{"formula": "F-43m AgI(100) on F-43m ScAuSn(100), fit 3", "xc": "r2SCAN+rVV10 with HSE06 band edges", "valence offset (film less substrate) [eV]": -2.21, "conduction offset (film less substrate) [eV]": -0.0913}
{"formula": "MgO(100)/FeGa3(001) interface, lattice match 3", "xc": "r2SCAN+rVV10 with HSE06 band edges", "valence offset (film less substrate) [eV]": -3.39, "conduction offset (film less substrate) [eV]": 2.38}